Calculated properties

crystal  case  theory  remark  out-of-plane polarization in the film's middle as a share of the bulk's [%]
a shorted capacitor of polar (Pca21) ZrO2 (001) on Ti-ended TiN(111) and under Mo(110)  8 cation planes thick, rock-salt TiN and bcc Mo strained to fit the film, abrupt single-domain model, polarization counted from cubic fluorite, polarized toward the top interface  r2SCAN+rVV10  not checked against measurements  109
shorted capacitor of polar (Pca21) Hf0.5Zr0.5O2 (001) on Ti-ended TiN(111) and under Ta-ended TaN(111)  8 cation planes thick, ordered alloy, rock-salt TiN and rock-salt TaN strained to fit the film, abrupt single-domain model, polarization counted from cubic fluorite, polarized toward the top interface  r2SCAN+rVV10  not checked against measurements  113
a shorted capacitor of polar (Pca21) HfO2 (001) between Mo(110) electrodes  8 cation planes thick, bcc Mo strained to fit the film, abrupt single-domain model, polarization counted from cubic fluorite, with 1/2 O added for each outermost cation at its top interface, polarized away from the top interface  r2SCAN+rVV10  not checked against measurements  109